Calculated properties

HfInPd2 (P4/mmm), +1.5% uniaxial strain along [100]
functional: hybrid DFT (HSE06)
lowest optical phonon frequency at Γ (imaginary shown as negative): 81.59 cm^-1

AsGeSe (Pnna), +4.5% uniaxial strain along [100]
functional: r2SCAN+D3(BJ)
first-shell Se bond distance (max.): 2.385 Å
average strain perpendicular to the loading direction: -1.728 %

CO2 (Pa-3), at 6 GPa
functional: r2SCAN+D3(BJ)
theoretical lowest direct bandgap: 7.996 eV

BiGeLiTe3 (P3m1)
functional: DFT-PBEsol
remark: without LO-TO splitting
highest phonon wavenumber at q = 0 (without LO–TO splitting): 221 cm^-1

BiInS3Sb2Te3 (Cm), Cm order with 67% unlike pairs
functional: HSE06+D3(BJ)
optical transition energy (median): 2.568 eV

Au2CuSn4 (C2/m), +4.5% biaxial strain in the (010) plane
functional: DFT (LDA)
N(E) within ~0.2 eV of EF: 0.393 states/eV per atom

Fe3HfNiPt (Pmm2), at 2.5 GPa
functional: GAM
N(E) within ~0.2 eV of EF: 0.869 states/eV per atom
spin polarisation of the electronic states near the Fermi level: -49.83 %
largest local spin magnetic moment μ_spin: 2.908 Bohr magnetons

BrCu2Ga4IS6 (P1)
functional: hybrid DFT (HSE06)
first-shell Ga bond distance (max.): 2.522 Å